DFT results

When Zr4N4AtI3 (Fmm2) is calculated with r2SCAN+rVV10 (remark: doubtful: it includes the strain energy of another functional's geometry), the energy of mixing from ZrNAt and ZrNI in the Pmmn structure is -0.007 meV/atom.